Calculated properties

YB2C2 (I4/mcm) by GGA-PBE => net magnetization 0.00 μB/atom
La$_2$TcO$_5$ (C2/c, monoclinic) by r²SCAN => net magnetization 0.00 μB/atom
TlCoF$_4$ (P4/mmm, tetragonal) by r²SCAN+U => net magnetization 0.00 μB/atom
Na3Al7P8 (P-3m1) by r²SCAN+rVV10 => net magnetization 0.00 μB/atom
CaCl$_2$ (Fm$\bar{3}$m, cubic) by HSE06 => net magnetization 0.00 μB/atom
Gd$_4$In$_2$O$_9$ (C2/m, monoclinic) by r²SCAN => net magnetization 0.00 μB/atom
KTl (R32, rhombohedral) by r²SCAN => net magnetization 0.00 μB/atom
U3N2Te2 (I4/mmm) by GGA-PBE => net magnetization 1.13 μB/atom
CsLiPt (P6$_3$/mmc, hexagonal) by r²SCAN => net magnetization 0.00 μB/atom
NaLaVO$_4$ (P4/nmm, tetragonal) by r²SCAN => net magnetization 0.00 μB/atom
LiCl·6H$_2$O (Fmm2, orthorhombic) by r²SCAN+D3 => net magnetization 0.00 μB/atom
AgCd$_2$InSe$_4$ (Pmn2$_1$, orthorhombic) by r²SCAN+rVV10 => net magnetization 0.00 μB/atom
LiMnAuAl (F$\bar{4}$3m, cubic) by r²SCAN => net magnetization 1.04 μB/atom
Fe4CoRhIr2 (R-3m) by r²SCAN => net magnetization 2.23 μB/atom
K$_2$W$_3$Mo$_3$Te$_6$ (P$\bar{6}$, hexagonal) by r²SCAN+rVV10 => net magnetization 0.00 μB/atom
Au4In3Sn (Pmm2) by r²SCAN => net magnetization 0.00 μB/atom
Ca$_3$Ni$_4$O$_8$ (R$\bar{3}$m, rhombohedral) by r²SCAN+U => net magnetization 0.00 μB/atom
Ti4CN3 (Pm-3m) by r²SCAN => net magnetization 0.00 μB/atom
Cs3NiF5 (P4/mmm) by r²SCAN+U => net magnetization 0.00 μB/atom
YbTa$_2$Te$_4$ (Pmm2, orthorhombic) by r²SCAN+rVV10 => net magnetization 0.00 μB/atom
YAlGe (Pnma) by r²SCAN => net magnetization 0.00 μB/atom
GdBeGe (P-6m2) by r²SCAN => net magnetization 2.53 μB/atom
YTh2B6 (P6/mmm) by r²SCAN => net magnetization 0.00 μB/atom
K$_2$Ni$_3$F$_9$ (P$\bar{3}$m1, trigonal) by r²SCAN => net magnetization 0.00 μB/atom